Calculated properties

Mo3Se4Te2 in #156, at 3 gigapascals by PBEsol+DMFT -> maximum PM-phase persistent d-shell moment 0.043 μ_B, max. d-shell μ_inst 1.760 μ_B
WSSe in #187, biaxially strained by +0.5% in the (0001) plane by r2SCAN+D3(BJ) -> hole effective mass (harmonic mean over directions) 0.692 m_0, strain energy per atom 0.779 meV/atom, ⟨σ∥⟩ (tension positive) 1.361 GPa
GeSi2 in #164, biaxially strained by +2.4% in the (0001) plane by GFN1-xTB (tight binding) -> atomic volume 23.5 Å³ per atom
C8H14O4 in #1, +1% biaxial strain in (010), no Poisson relaxation by HSE06+D3(BJ) (remark: doubtful) -> conduction-band effective mass 6.32 m_0
Mo4Rh8Co3Ni in #8, +2% biaxial strain in (010), no Poisson relaxation by r2SCAN -> net magnetic moment μ 0.30 Bohr magnetons per atom
GaAl2Bi3 in #156 by PET-OMat-S (machine-learned potential) -> VRH shear modulus G 20.73 GPa, isotropic Young's modulus in the Voigt–Reuss–Hill (VRH) scheme 52.47 GPa, single-crystal elastic constant C11 69.14 GPa, single-crystal elastic constant C12 23.71 GPa, single-crystal elastic constant C13 19.03 GPa, single-crystal elastic constant C33 73.99 GPa
Ba3SiS4O in R3m, at 1.5 GPa by PBEsol+SOC -> calculated electronic band gap 2.73 eV
NbZr2Se3Te2S in Cm by r2SCAN+D3(BJ) -> E_form -1.21 eV/atom
GeBr2 in #186 by MS2 -> conduction-band effective mass 0.39 m_0
AuGaBrI3 in P1 by PET-OMat-S+D3(BJ) (machine-learned potential) -> VRH shear modulus G 5.93 GPa, isotropic Young's modulus in the Voigt–Reuss–Hill (VRH) scheme 15.30 GPa, VRH Poisson's ratio 0.289, isotropic aggregate VP 1.898 km s⁻¹, speed of sound (shear waves, polycrystal) 1.033 km s⁻¹, ΘD (elastic) 103.7 K
InAl2As3 in #44, uniaxial strain ∥ [001]: +1% by PBEsol -> lowest zone-centre optic mode frequency (negative when imaginary) 64.89 cm⁻¹
ordered Hf0.125Ti0.875O2 in #1 by evGW0@r2SCAN -> calculated electronic band gap 4.21 eV
EuOBr in P4/nmm, +0.8% uniaxial strain along [001] by rev-vdW-DF2 -> net magnetic moment μ 2.00 Bohr magnetons per atom
SrPdZnAs2 in I-4m2 by MS-B86bl (remark: doubtful: it includes the strain energy of another functional's geometry) -> E_form -0.66 eV/atom
ordered Cs0.4Na0.6Br in #12, fixed Rb2Na3Br5 cell by PBEsol (remark: doubtful) -> hole effective mass (harmonic mean over directions) 1.191 m_0
LiOsBi2O6 in R3 by AM05 (remark: doubtful: the smearing may have much effect on the result) -> net magnetic moment μ 0.23 Bohr magnetons per atom